## the aqueous conversion of [Co(C2H2O2S)(H2O)4] (octahedral, quartet, ligand bound by 1 carboxyl O and 1 thiol S) to [Co(C2H2O2S)(H2O)2] (tetrahedral, quartet, ligand bound by 1 carboxyl O and 1 thiol S), balanced by liquid water; ligand, in any protonation state: thioglycolate
LC-ωPBE-D3(BJ)/SMD//B3LYP-D4 with no outer waters results
remark: not checked against measurements
ΔG° at 25 °C: -8.4 kJ mol⁻¹

## adsorbate-free W(110) against non-crystalline Si₃N₄ with 4.3 NH₂ and 4.3 NH per square nanometre, initial uptake of HfCl4 after the inhibitor hexafluoroacetylacetone (enol) (100 Pa; a layer with a one-molecule gap in each cell wherever it stays), under 10 Pa of precursor
transition-state theory on optB88-vdW//r2SCAN+rVV10 (no better than guessing on published processes) results
remark: r2SCAN+rVV10 missed its lab check on sticking probabilities; first steps on ideal surfaces, not a film's selectivity; one patch of a glass that a learned potential made; the slab has a lower form; this approach missed its lab check on selectivity; uptake on Si3N4 may be too high; uptake on W(110) may be too high
log10[uptake rate on W(110) / uptake rate on Si₃N₄] at 150 °C: 0.0
log10[uptake rate on W(110) / uptake rate on Si₃N₄] at 250 °C: 0.4
log10[uptake rate on W(110) / uptake rate on Si₃N₄] at 350 °C: 0.4

## rhodium silicide (RhSi) [Pnma, no. 62]
PBEsol + Boltzmann transport results
remark: the same calculation in r2SCAN missed its lab check
ρa(295 K), phonon-limited: 263 uOhm cm
ρb(295 K), phonon-limited: 29.1 uOhm cm
phonon-limited electrical resistivity along c at 295 K: 66.0 uOhm cm
ρph,avg at 295 K (average over directions): 56.3 uOhm cm

## Si(111), with one H on each top Si atom, etch step (*Si)GeH(OH)2 + H2O(g) → *SiH + GeH(OH)3(g) (H2O breaking the last Ge-Si back bond), 1.15 nm² cell
rev-vdW-DF2//r2SCAN+rVV10 results
remark: not checked against measurements
adsorption energy before reaction (negative if bound): -0.37 eV
overall reaction energy, separated reactants to separated products: 0.19 eV
ΔE from separated reactants to adsorbed products, prior to desorption: -0.03 eV
ΔE_des of the gaseous product: 0.21 eV

## reaction ZrI4* + SiCl3* → ZrI3* + SiCl3I* on Si-terminated ZrSi2(021) (axes c < a < b)
harmonic transition-state theory on optB88-vdW//rev-vdW-DF2 results
remark: the same calculation in rev-vdW-DF2 missed its lab check on barriers; close to its periodic image, so may depend on the cell's size
log10 of the forward rate constant in s⁻¹ at 200 °C, per site at unit coverages: 3.1
log10 of the forward rate constant in s⁻¹ at 300 °C, per site at unit coverages: 4.9
log10 of the forward rate constant in s⁻¹ at 400 °C, per site at unit coverages: 6.1

## gas-phase dissociative ionization e⁻ + ZnHPh → ZnPh⁺ + H + 2 e⁻
ωB97M-V//ωB97X-D3(BJ) results
remark: not checked against measurements
thermochemical onset at 0 K: 10.50 eV

## gaseous AlFCl2, name: dichlorofluoroaluminium
binary-encounter-Bethe (BEB) theory on Hartree-Fock orbitals with an ωB97M-V threshold results
remark: not checked against measurements
total electron-impact ionization cross section at 15 eV: 0.619 Å²
total electron-impact ionization cross section at 20 eV: 2.68 Å²
total electron-impact ionization cross section at 30 eV: 5.71 Å²
total electron-impact ionization cross section at 50 eV: 8.31 Å²
total electron-impact ionization cross section at 70 eV: 8.92 Å²
total electron-impact ionization cross section at 100 eV: 8.76 Å²

## cubic diamond (carbon), point defect O_C, net charge -2 per defect, number density 1 x 10^20/cm^3, scattering by free charge carriers excluded
r2SCAN + T-matrix and Boltzmann transport results
remark: this method missed its lab check on dopants that give free carriers
average defect scattering rate of 4 THz phonons from the force-constant difference alone: 0.48 ns⁻¹
average defect scattering rate of 6 THz phonons from the force-constant difference alone: 3.0 ns⁻¹
average defect scattering rate of 8 THz phonons from the force-constant difference alone: 16 ns⁻¹
average defect scattering rate of 12 THz phonons from the force-constant difference alone: 140 ns⁻¹
average defect scattering rate of 16 THz phonons from the force-constant difference alone: 160 ns⁻¹
average defect scattering rate of 24 THz phonons from the force-constant difference alone: 110 ns⁻¹

## silicon (space group Fd-3m) substitutionally doped with indium to 7.7×10²⁰ atoms/cm³ (1.56 atomic percent), without spin-orbit coupling, periodic arrangement of neutral dopant atoms, undoped bulk r2SCAN cell dimensions
r2SCAN results
remark: not checked against measurements
theoretical undoped host band gap: 0.779 eV

## non-crystalline In–Ga–Zn oxide with [In]:[Ga]:[Zn] = 1:3:2, O atom (bonded to 2 In and 2 Ga at 1.91 to 2.18 Å), pristine, quenched model 5
r2SCAN with semicore states results
remark: such values missed their lab check; a learned potential made the glass
electric quadrupole coupling constant C_Q of the O-17 nucleus: -0.73 MHz

## w-Al₀.₆₇Sc₀.₃₃N:La with La at 16.7% of cation sites, relaxed lattice parameters and positions (zero stress), one Al₂₄Sc₁₆La₈N₄₈ SQS, no configurational averaging
r2SCAN+rVV10 results
volume per cation site: 26.08 Å³
ratio of lattice constants c/a: 1.510
⟨u⟩: 0.3998

## bare TiN(100) versus amorphous Si3N4 with 4.3 NH2 and 4.3 NH per nm², initial uptake of tricarbonyl(trimethylenemethane)ruthenium after the inhibitor 1-hexyne (100 Pa; a layer with a one-molecule gap in each cell wherever it stays), precursor at 10 Pa
transition-state theory on r2SCAN+rVV10 (no better than guessing on published processes) results
remark: this method missed its lab check on sticking probabilities; first steps on ideal surfaces, not a film's selectivity; one patch of a glass that a learned potential made; the limits are for a further step that takes 1 s or no time; the slab has a lower form; this approach missed its lab check on selectivity; uptake on TiN(100) is rough
lower-bound estimate of the decadic logarithm of the uptake-rate ratio of TiN(100) to Si₃N₄ at 150 °C: -6.2
lower-bound estimate of the decadic logarithm of the uptake-rate ratio of TiN(100) to Si₃N₄ at 250 °C: -7.5
lower-bound estimate of the decadic logarithm of the uptake-rate ratio of TiN(100) to Si₃N₄ at 350 °C: -8.4
upper limit of the base-10 logarithm of the uptake rate on TiN(100) relative to Si₃N₄ at 150 °C: 10.8
upper limit of the base-10 logarithm of the uptake rate on TiN(100) relative to Si₃N₄ at 250 °C: 10.6
upper limit of the base-10 logarithm of the uptake rate on TiN(100) relative to Si₃N₄ at 350 °C: 8.9